Computed values

| compound | space group | case | method | valence band maximum below the vacuum level [eV] |
|---|---|---|---|---|
| SrAs2O6 | P6_3/mcm | (10-10) face, terminated by 2 O over As, from the bulk band edges | HSE06 | 9.96 |